First-principles data

[r2SCAN+rVV10] TiN(100) surface, no adsorbates or surface termination groups, reaction HfCp(NMe2)3 → Hf(C5H5)(NMe2)2* + NMe2* (dissociative adsorption), A = 1.16 nm² per surface cell (remark: crowded by its periodic images; its electronic state is in doubt): Bader charge on the reacting Ti atom in the transition state = 1.90 e, Bader charge on the reacting Hf atom in the transition state = 2.23 e, Bader charge on the reacting N atom in the transition state = -1.20 e